Computed values

W₂Ga₂Al₇(010) (space group C2/m), 8.1 Å film by PBEsol -> mean density of states in a window of roughly ±0.2 eV centred on E_F 0.553 states/eV per atom